Formula	Method	Shortest interatomic distance to Se at the equilibrium adsorption site (lowest in energy) [Å]	Height above the topmost atom of the clean surface at the most stable adsorption site [Å]	Bader charge at the most stable site [e]	Unsigned Hirshfeld spin moment of the adatom in its ground-state adsorption site [μB]
isolated V adatom on single-layer WSe₂	r2SCAN+rVV10	2.44	1.43	0.83	3.42